DFT results

crystal	case	method	remark	result
dissociation of adsorbed O$_2$ into 2 adsorbed O atoms on Ir(111) at an EtCp coverage of 1.2 nm⁻²	lateral cell area: 1.61 nm²	RPBE//rev-vdW-DF2	-	activation barrier relative to the adsorbed reactant 0.21 eV; transition-state energy relative to the separately adsorbed products 2.22 eV
HCOOH(ads) → HCO(ads) + OH(ads) on Cl-covered Mo(110), initial Cl coverage 5.3 atoms nm⁻²	lateral cell area: 1.12 nm²	RPBE//rev-vdW-DF2	the layer rearranges into a higher form than its reference, and a lower one may exist	activation barrier relative to the adsorbed reactant 0.30 eV; transition-state energy relative to the separately adsorbed products 1.48 eV; transition-state energy relative to that on the clean surface, both referenced to the gas phase 0.85 eV
CH$_3$CH$_2$NHCH$_3$(a) → CH$_3$CHNHCH$_3$(a) + H(a) on the Ru(10$\bar{1}$5) facet	-	optB88-vdW//rev-vdW-DF2	the same calculation in rev-vdW-DF2 missed its lab check	activation barrier relative to the adsorbed reactant 0.52 eV; transition-state energy referenced to the vapour-phase reactant -1.26 eV
the reaction CH3OH* → CH3* + OH* on Rh(211)	-	r2SCAN+rVV10//rev-vdW-DF2	the same calculation in rev-vdW-DF2 missed its lab check; a lower path, on which other bonds change too, may exist; the slab's lower magnetic state isn't used	activation barrier relative to the adsorbed reactant 1.45 eV; transition-state energy referenced to the vapour-phase reactant 0.47 eV